First-principles data

Within r2SCAN meta-GGA, lutetium orthoaluminate [P6₃cm] is found to have an average volume per atom of 11.2 Å³ per atom.
Within r2SCAN+rVV10, Al5 Mn6 Si6 [Pmm2] is found to have a ΔE_f of -0.21 eV/atom.
Bi2CdTe4 [R-3m] was studied in r2SCAN+rVV10, where its total (electronic + ionic) dielectric constant equals 57.7.
Within r2SCAN+U, Cs2CoTeO6 [P-3m1] is found to have a calculated density of 4.95 g/cm3 and a formation energy with respect to competing phases of 41 meV/atom.